We ran r2SCAN with spin–orbit coupling on PdBi (P21/c) (r2SCAN structure, axes a < c < b) and found that its product ρλ of resistivity and mean free path (constant mean free path, from the conductivity's mean over directions) is 16.7 ×10⁻¹⁶ Ω m².